Ca2Ag(1 0 0) surface in I4/mmm, 9.2 Å slab / r2SCAN (remark: doubtful) / density of states within about 0.2 eV of the Fermi level 0.829 states/eV per atom